{"compound": "IO₃Tl", "space_group": "No. 160", "method": "hybrid DFT (HSE06)", "calculated smallest direct band-gap energy E_g,dir [eV]": 3.80, "calculated band gap with SOC [eV]": 3.54, "calculated minimum vertical band gap in the presence of SOC [eV]": 3.55}
{"compound": "CaO₃S", "space_group": "No. 11", "method": "hybrid DFT (HSE06)", "calculated smallest direct band-gap energy E_g,dir [eV]": 5.81, "calculated band gap with SOC [eV]": 5.81}
{"compound": "CaPb₂S₄Sn", "space_group": "No. 10", "method": "hybrid DFT (HSE06)", "calculated smallest direct band-gap energy E_g,dir [eV]": 0.48, "calculated band gap with SOC [eV]": 0.06, "calculated minimum vertical band gap in the presence of SOC [eV]": 0.12}
{"compound": "La₂O₇Ti₂", "space_group": "No. 12", "measured": "La2O7Ti2 (P21): optical gap = 4.0 eV", "method": "hybrid DFT (HSE06)", "calculated smallest direct band-gap energy E_g,dir [eV]": 5.82, "calculated band gap with SOC [eV]": 5.76}